First-principles data

## CaGa4In (P6/mmm, no. 191)
r2SCAN results
reflectance (450 nm): 81 %
reflectance (550 nm): 82 %
reflectance (633 nm): 78 %
reflectance (650 nm): 77 %

## In3Zn2 (P63/mmc, no. 194)
r2SCAN results
reflectance (450 nm): 84 %
reflectance (550 nm): 84 %
reflectance (633 nm): 84 %
reflectance (650 nm): 84 %

## Ta3C2 (R-3m)
r2SCAN results
reflectance (450 nm): 50 %
reflectance (550 nm): 53 %
reflectance (633 nm): 56 %
reflectance (650 nm): 55 %

## Ca2Ge4IrPd3 (P-4m2, no. 115)
r2SCAN results
reflectance (450 nm): 47 %
reflectance (550 nm): 63 %
reflectance (633 nm): 60 %
reflectance (650 nm): 60 %

## In2La6NiRu (R-3, no. 148)
r2SCAN results
reflectance (450 nm): 47 %
reflectance (550 nm): 59 %
reflectance (633 nm): 57 %
reflectance (650 nm): 57 %

## HfTiMnIr (F-43m)
r2SCAN results
reflectance (450 nm): 63 %
reflectance (550 nm): 58 %
reflectance (633 nm): 57 %
reflectance (650 nm): 57 %

## GeSiTe3 (P-31m)
r2SCAN+rVV10 results
reflectance (450 nm): 45 %
reflectance (550 nm): 38 %
reflectance (633 nm): 36 %
reflectance (650 nm): 35 %

## LaTe (P63/mmc)
r2SCAN+rVV10 results
reflectance (450 nm): 23 %
reflectance (550 nm): 16 %
reflectance (633 nm): 15 %
reflectance (650 nm): 15 %

## AlBCaNi3 (P6/mmm, no. 191)
r2SCAN results
reflectance (450 nm): 42 %
reflectance (550 nm): 54 %
reflectance (633 nm): 57 %
reflectance (650 nm): 57 %

## Cu2F3 (Imm2)
r2SCAN+U results
reflectance (450 nm): 5 %
reflectance (550 nm): 9 %
reflectance (633 nm): 10 %
reflectance (650 nm): 9 %

## Ca2FN2 (C2/c, no. 15)
r2SCAN results
reflectance (450 nm): 8 %
reflectance (550 nm): 15 %
reflectance (633 nm): 36 %
reflectance (650 nm): 36 %

## Nd2Fe12P7 (P-6)
r2SCAN results
reflectance (450 nm): 46 %
reflectance (550 nm): 50 %
reflectance (633 nm): 52 %
reflectance (650 nm): 53 %

## AgGe2SrZn (I-4m2, no. 119)
r2SCAN results
reflectance (450 nm): 51 %
reflectance (550 nm): 46 %
reflectance (633 nm): 44 %
reflectance (650 nm): 43 %

## Br3I3Ru2 (Pm, no. 6)
r2SCAN+rVV10 results
reflectance (450 nm): 31 %
reflectance (550 nm): 32 %
reflectance (633 nm): 29 %
reflectance (650 nm): 29 %

## Au3IrY4 (P4/mmm, no. 123)
r2SCAN results
reflectance (450 nm): 32 %
reflectance (550 nm): 37 %
reflectance (633 nm): 48 %
reflectance (650 nm): 51 %

## BiSc2O2 (I4/mmm)
r2SCAN results
reflectance (450 nm): 32 %
reflectance (550 nm): 33 %
reflectance (633 nm): 25 %
reflectance (650 nm): 23 %

## Al6Mg2Y (P6/mmm, no. 191)
r2SCAN results
reflectance (450 nm): 73 %
reflectance (550 nm): 71 %
reflectance (633 nm): 71 %
reflectance (650 nm): 71 %

## LaNiPdSbAs (P4/nmm)
r2SCAN results
reflectance (450 nm): 43 %
reflectance (550 nm): 47 %
reflectance (633 nm): 48 %
reflectance (650 nm): 48 %

## HfNbGe2Sb2 (P4mm)
r2SCAN results
reflectance (450 nm): 55 %
reflectance (550 nm): 52 %
reflectance (633 nm): 50 %
reflectance (650 nm): 49 %

## C3Mn2U2 (C2/m, no. 12)
r2SCAN results
reflectance (450 nm): 50 %
reflectance (550 nm): 55 %
reflectance (633 nm): 57 %
reflectance (650 nm): 57 %

## LaPdAs (P-6m2)
r2SCAN results
reflectance (450 nm): 45 %
reflectance (550 nm): 44 %
reflectance (633 nm): 54 %
reflectance (650 nm): 54 %

## La2NiRh2 (Cmce)
r2SCAN results
reflectance (450 nm): 53 %
reflectance (550 nm): 52 %
reflectance (633 nm): 55 %
reflectance (650 nm): 55 %

## C2PZr4 (Cmcm, no. 63)
r2SCAN results
reflectance (450 nm): 41 %
reflectance (550 nm): 40 %
reflectance (633 nm): 44 %
reflectance (650 nm): 45 %

## In4La3Pt4 (Immm, no. 71)
r2SCAN results
reflectance (450 nm): 50 %
reflectance (550 nm): 45 %
reflectance (633 nm): 47 %
reflectance (650 nm): 47 %

## Ag4Ca3Sn2 (C2/m, no. 12)
r2SCAN results
reflectance (450 nm): 56 %
reflectance (550 nm): 62 %
reflectance (633 nm): 56 %
reflectance (650 nm): 56 %

## Ag2Rh3Sr8 (Cmmm, no. 65)
r2SCAN results
reflectance (450 nm): 58 %
reflectance (550 nm): 56 %
reflectance (633 nm): 59 %
reflectance (650 nm): 59 %

## LaMg2Bi3 (Pmc21)
r2SCAN+rVV10 results
reflectance (450 nm): 49 %
reflectance (550 nm): 50 %
reflectance (633 nm): 50 %
reflectance (650 nm): 50 %

## CoLaOP (P4/nmm, no. 129)
r2SCAN results
reflectance (450 nm): 28 %
reflectance (550 nm): 34 %
reflectance (633 nm): 39 %
reflectance (650 nm): 40 %

## Ca2Co (I4/mmm, no. 139)
r2SCAN results
reflectance (450 nm): 55 %
reflectance (550 nm): 48 %
reflectance (633 nm): 54 %
reflectance (650 nm): 55 %

## Ag2Ga5Zn5 (C2/m, no. 12)
r2SCAN results
reflectance (450 nm): 85 %
reflectance (550 nm): 83 %
reflectance (633 nm): 83 %
reflectance (650 nm): 83 %

## CaPdSi2 (Cmcm, no. 63)
r2SCAN results
reflectance (450 nm): 35 %
reflectance (550 nm): 38 %
reflectance (633 nm): 44 %
reflectance (650 nm): 46 %

## Mn4GeSiC2 (P-6m2)
r2SCAN results
reflectance (450 nm): 49 %
reflectance (550 nm): 52 %
reflectance (633 nm): 58 %
reflectance (650 nm): 58 %